Simulation summary

r2SCAN with HSE06 band edges + a polaron self-interaction correction run on MgAl2O4 spinel in Fd-3m, Gd on Al's site (remark: such peaks were too low in GaN) finished: emission peak if radiative (electron capture at charge +1) = 5.40 eV
r2SCAN+rVV10 with HSE06 band edges run on alpha-As2Te3 in C2/m, vanadium (V, which isn't a vacancy) on As's site, on the 4i site with 6 Te neighbours at a mean 2.87 Å (remark: such peaks were too low in GaN; this method missed its lab check on levels) finished: emission peak if radiative (hole capture at charge -1) = 0.38 eV
r2SCAN+rVV10 with HSE06 band edges run on 1T-HfS2 in P-3m1, Ag on Hf's site (remark: a lower state may be missing; such peaks were too low in GaN) finished: emission peak if radiative (hole capture at charge -2) = 0.46 eV
r2SCAN+rVV10 with HSE06 band edges run on Ge4SeS3 in P-1, interstitial Au, an ordered alloy (remark: a lower state may be missing; such peaks were too low in GaN) finished: emission peak if radiative (hole capture at charge -1) = 0.57 eV